Computed values

GGA-PBEsol gives In7P5As2 in R3m, no. 160 (-2.4% [0001] uniaxial strain) (remark: doubtful: the gap is so narrow that the bands may be inverted) a directionally averaged hole effective mass (harmonic mean) of 0.072 m_e. GGA-PBEsol predicts that LaAl2 in Fd-3m (on the lattice of CaAl2) has a lowest optical phonon frequency at Γ (imaginary shown as negative) of 111.8 cm^-1. PET-OMat-S (machine-learned potential) gives TaIrSi2 in Pmn21, no. 31 (biaxially strained by +1.5% in the (001) plane) an E(ε) − E(0) of 6.419 meV/atom and a mean biaxial stress (tension positive) of 4.611 GPa. HSE03 gives LaCu2InO4 in C2/m, no. 12 (biaxially strained by +1% in the (001) plane) a calculated bandgap energy of 2.00 eV.